Simulation summary

Rb2AuPuO6 (I4/mmm) by r2SCAN → calculated Eg (direct) 0.99 eV, calculated band gap including spin-orbit coupling 0.74 eV
RbBaRhF6 (F-43m) by HSE06 → calculated Eg (direct) 4.64 eV, calculated band gap including spin-orbit coupling 4.55 eV